DFT results

crystal & symmetry & case & method & remark & result \\
\hline
ordered WGe0.75Si1.25 & Cm, monoclinic & (010) plane strained biaxially by +3.6%, remaining dimensions unchanged & PBEsol & - & density of states within about 0.4 eV of the Fermi level 0.229 states/eV per atom; energy relative to the unstrained cell 57.25 meV/atom; mean in-plane stress, positive in tension 16.47 GPa \\
TiNbRh6In4 & Cmmm, orthorhombic & - & HISS+SOC & - & density of states within about 0.4 eV of the Fermi level 0.380 states/eV per atom \\
ordered EuRhAl4Si0.5Ge1.5 & I4mm, tetragonal & under 16 GPa pressure & SOGGA & - & density of states within about 0.4 eV of the Fermi level 0.539 states/eV per atom; largest spin moment on one atom 6.479 μB \\
NiVO4 & P2/c, monoclinic & under 6 GPa pressure & r2SCAN-L & - & density of states within about 0.4 eV of the Fermi level 0.315 states/eV per atom; spin polarisation near the Fermi level 75.87 %; largest spin moment on one atom 0.766 μB \\
Ba2Fe2O7 & Fd-3m & - & r2SCAN & doubtful: the cells may be in different spin or electronic states, so their differences needn't come from the stated change & density of states within about 0.4 eV of the Fermi level 0.509 states/eV per atom; spin polarisation near the Fermi level 25.04 %; largest spin moment on one atom 2.898 μB \\
MoWN2 & P-6m2 & - & SCAN & - & density of states within about 0.4 eV of the Fermi level 0.544 states/eV per atom \\
TaIrGe & P-42m, tetragonal & - & PBEsol & - & density of states within about 0.4 eV of the Fermi level 0.252 states/eV per atom; shear modulus (Hill average) 72.77 GPa; Young's modulus (Hill average) 194.5 GPa; highest zone-centre vibration of the computed cell 234.8 cm⁻¹; energy relative to the F-43m order 232.7 meV/atom; Poisson's ratio (Hill average) 0.337 \\
PuSn2 & Cmmm, orthorhombic & - & PBEsol+SOC & - & density of states within about 0.4 eV of the Fermi level 1.893 states/eV per atom; largest spin moment on one atom 4.841 μB; largest orbital moment on one atom, in size 2.328 μB \\